Calculated properties

r²SCAN+rVV10 gives tetrakis(dimethylamido)zirconium adsorbed on a full inhibitor layer of acetic acid (bound by AcOH → C2H3O2* + ½ H2; 5.6 per nm²), less one molecule per cell, on clean TiN(100) (1.78 nm² cell) (remark: its electronic state is in doubt) a shortest distance from the molecule's H to the surface's Ti of 2.45 Å, a height of the precursor's Zr above the undisturbed layer's top heavy atom of 1.5 Å and a net Bader charge of the adsorbed molecule of 0.02 e.